Simulation summary

DD-PBE0 on HSE06 geometries predicts that F at an interstitial site neighboring H at an interstitial site in bixbyite indium oxide (No. 206) (charge +1, spin 1/2, about C1 symmetry, nucleus: In with 5 O at 2.10 to 2.21 Å and 1 F at 2.14 Å, 4.38 Å from the atom with the most spin) (remark: the defect's images may have set the spin's place; the isotropic part lacks core polarization) has an indium-115 isotropic HFC constant of -140 MHz and an anisotropic ¹¹⁵In hyperfine interaction constant b (A∥ = a + 2b) of 5.04 MHz.

PBEsol on HSE06 geometries predicts that Sn on In's site next to a vacancy of In in InGaZnO4 (P2/m) (Ga and Zn ordered in rows, charge -1, spin 1/2, on the In site with 6 O at a mean 2.19 Å and the In site with 6 O at a mean 2.19 Å, about C1 symmetry, nucleus: In with 6 O at 2.09 to 2.26 Å, 2.23 Å from the atom with the most spin) (remark: the isotropic part lacks core polarization) has an indium-115 isotropic HFC constant of -85.7 MHz and an anisotropic ¹¹⁵In hyperfine interaction constant b (A∥ = a + 2b) of -1.72 MHz.